First-principles data

Compound & Symmetry & System & Functional & Result \\
\hline
Ag4Zn2Ga5 & C2/m & (100) surface, 9.5 Å film & GGA-PBEsol & electronic density of states near the Fermi level (within about 0.2 eV) 0.312 states/eV per atom \\
RhCoZnAl & F-43m & (110)-oriented surface, 4.1 Å thick film & r²SCAN & electronic density of states near the Fermi level (within about 0.2 eV) 0.510 states/eV per atom; degree of spin polarisation around EF -14.07 %; maximum site-projected spin moment 1.734 μ_B \\